First-principles data

[r2SCAN meta-GGA] tetragonal Hf₃Mn₂Au (space group P4/mmm): mean spins with what they induce (Mn) = 2.06 μB
[r2SCAN meta-GGA] tetragonal Ti₃PtN (space group I4/mcm): reflectance (450 nm) = 49 %, reflectance (550 nm) = 48 %, reflectance (633 nm) = 53 %, reflectance (650 nm) = 54 %